reaction Ir(hfac)(CO)2* + O* → Ir(CF3C(O)CC(CF3)O)(CO)2* + OH* on Ir(111) precovered with 5.0 O per nm², 1.61 nm² cell, hfac: hexafluoroacetylacetonate; harmonic transition-state theory on rev-vdW-DF2 (remark: this method missed its lab check on clean surfaces' barriers; may be too fast, as any rise to the separated fragments isn't counted); log10 of the forward rate constant in s⁻¹ (200 °C, per site at unit coverages): -5.6; log10 of the forward rate constant in s⁻¹ (300 °C, per site at unit coverages): -2.5; log10 of the forward rate constant in s⁻¹ (400 °C, per site at unit coverages): -0.3
reaction Ru(C2H5)Cp(CO)2* + O* → Ru(C2H5)(CO)2* + cyclo[CH(O)CHCHCHCH]* on Ru(10-11); harmonic transition-state theory on rev-vdW-DF2 (remark: this method missed its lab check on barriers; the saddle is only one stage's, and another may be higher; the barrier may be far too high, as the path may not begin at the reactant's lowest pose; DFT didn't follow the whole path); log10 of the forward rate constant in s⁻¹ (200 °C, per site at unit coverages): -1.7; log10 of the forward rate constant in s⁻¹ (300 °C, per site at unit coverages): 0.8; log10 of the forward rate constant in s⁻¹ (400 °C, per site at unit coverages): 2.6; log10 of the backward rate constant in s⁻¹ (300 °C, per site at unit coverages): -1.4